Calculated properties

1. F-terminated monoclinic HfO2(001) (7.6 bridging F/nm²), B atom (bonded to 3 F, and to O of the surface) of intact adsorbed BF3, coverage = 0.95/nm2: r²SCAN+rVV10 (remark: one of several forms of this termination; the surface is metastable, as it has a lower form) min. B-F bond distance 1.33 angstrom, B-F bond length (max) 1.47 angstrom, bond length between adsorbate B and surface O 1.47 angstrom, height above the topmost non-hydrogen atom of the adsorbate-free surface 1.0 angstrom